Relaxed structures from a DFT study of the recoil ejection of F from the surface of fluorinated wurtzite ZnO(0001), with 5.6 bridging F per nm²

They can include metastable forms, forms that only their symmetry keeps from distorting, and reference structures, such as a clean host or a free molecule. Many lattices were held, and may come from another functional. Learned potentials proposed many of the starting structures, and made any amorphous part.

A slab (6 F, 6 H, 48 O and 48 Zn atoms), relaxed in r2SCAN with the first 54 atoms held:
108
Lattice="11.174 0 0 -5.587 9.677 0 0 0 24.6" pbc="T T F"
H 0.863 1.576 2
H 6.45 1.576 2
H 0.863 4.802 2
H 6.45 4.801 2
H 0.863 8.027 2
H 6.45 8.027 2
O 0.86 1.577 2.964
O 6.447 1.577 2.964
O 3.672 3.197 2.997
O 9.259 3.197 2.997
O 0.86 4.803 2.964
O 6.447 4.803 2.964
O -1.915 6.423 2.997
O 3.672 6.423 2.997
O 0.86 8.028 2.964
O 6.447 8.029 2.964
O -1.915 9.648 2.997
O 3.672 9.649 2.997
Zn 4.475 1.585 3.592
Zn 10.062 1.585 3.592
Zn 1.898 3.19 3.625
Zn 7.486 3.19 3.625
Zn -1.112 4.81 3.592
Zn 4.475 4.81 3.592
Zn -3.688 6.416 3.625
Zn 1.898 6.416 3.625
Zn -1.112 8.036 3.592
Zn 4.475 8.036 3.592
Zn -3.688 9.642 3.625
Zn 1.898 9.642 3.625
O 4.606 1.587 5.586
O 10.193 1.587 5.586
O 1.751 3.179 5.559
O 7.339 3.179 5.559
O -0.981 4.812 5.586
O 4.606 4.812 5.586
O 1.752 6.405 5.559
O 7.339 6.405 5.559
O -0.981 8.038 5.586
O 4.606 8.038 5.586
O -3.836 9.63 5.559
O 1.752 9.63 5.559
Zn 3.638 3.2 6.166
Zn 9.225 3.2 6.166
Zn -1.949 6.425 6.166
Zn 3.638 6.425 6.166
Zn -1.949 9.651 6.166
Zn 3.638 9.651 6.166
Zn 0.864 1.565 6.272
Zn 6.451 1.565 6.272
Zn 0.864 4.791 6.272
Zn 6.451 4.79 6.272
Zn 0.864 8.016 6.272
Zn 6.451 8.016 6.272
O 3.577 3.194 8.139
O 9.164 3.194 8.139
O -2.004 6.42 8.141
O 3.584 6.42 8.141
O -2.001 9.641 8.141
O 3.587 9.64 8.141
O 0.881 1.574 8.239
O 6.468 1.574 8.239
O 0.88 4.804 8.24
O 6.467 4.804 8.24
O 0.895 8.028 8.236
O 6.483 8.028 8.236
Zn 4.55 1.583 8.696
Zn 10.136 1.583 8.696
Zn -1.037 4.806 8.698
Zn 4.55 4.806 8.698
Zn -1.012 8.028 8.69
Zn 4.576 8.027 8.691
Zn 1.772 3.189 8.962
Zn 7.359 3.189 8.962
Zn 1.777 6.415 8.97
Zn 7.364 6.415 8.971
Zn -3.806 9.641 8.973
Zn 1.782 9.641 8.971
O 4.533 1.583 10.632
O 10.121 1.581 10.632
O -1.05 4.797 10.635
O 4.538 4.799 10.634
O -1.039 8.028 10.628
O 4.55 8.027 10.627
O 1.791 3.19 10.982
O 7.378 3.189 10.983
O 1.804 6.41 10.989
O 7.391 6.41 10.991
O -3.786 9.645 10.989
O 1.8 9.644 10.987
Zn 3.703 3.191 11.296
Zn 9.29 3.188 11.295
Zn -1.862 6.416 11.299
Zn 3.724 6.416 11.3
Zn -1.866 9.641 11.296
Zn 3.72 9.639 11.296
Zn 0.681 1.59 11.584
Zn 6.267 1.59 11.583
Zn 0.69 4.794 11.583
Zn 6.276 4.794 11.582
Zn 0.699 8.024 11.577
Zn 6.286 8.024 11.578
F -0.29 3.189 12.681
F 5.295 3.193 12.681
F -0.287 6.413 12.679
F 5.298 6.413 12.681
F -0.288 9.645 12.674
F 5.297 9.641 12.675
